Simulation summary

crystal	space group	case	method	result
trigonal CMo₂	P-31m, no. 162	-	optPBE-vdW	DOS within ~0.2 eV of EF 0.667 states/eV per atom
orthorhombic PtSi₂Zr (001)	Cmcm, no. 63	t_film = 3.9 Å	r²SCAN	mean distance to the closest neighbouring atom 2.480 Å; slab thickness between the outermost nuclei 2.349 Å; separation of the closest pair of atoms 2.377 Å